DFT results

HSE06 on r²SCAN geometries predicts that BAs (F4̄3m) (under (111)[112̄] shear, all other stress components relaxed) (remark: the same calculation in r2SCAN missed its lab check; a rough estimate, from a coarse k-mesh; another distortion may set in much earlier) has an ideal shear strength (estimated at the r2SCAN peak strain) of 21.6 GPa.

rev-vdW-DF2//r²SCAN+rVV10 gives the etch step F2(g) → F (near the surface, with no covalent bond to it) + F (on 1 B) (F2 breaking its F-F bond) on monolayer h-BN (1.35 nm² surface cell) (remark: not checked against measurements; a structure isn't fully relaxed) a reaction energy from separated reactants to product of -0.39 eV.